When a neutral La-site vacancy (VLa) (site 1 of 2) in calcium lanthanum telluride (CaLa₄Te₅) (space group I4/mmm) (50-atom supercell, referenced to the pure elements) is calculated with r2SCAN+SOC (remark: doubtful: it includes the strain energy of another functional's geometry), the E_f is 1.5 eV. When a neutral Ba-site vacancy (VBa) in ordered BaIn₀.₅Ga₃.₅ (space group P4̄m2) (30-atom supercell, referenced to the pure elements) is calculated with BLYP (remark: doubtful: it includes the strain energy of another functional's geometry), the E_f is 2.0 eV.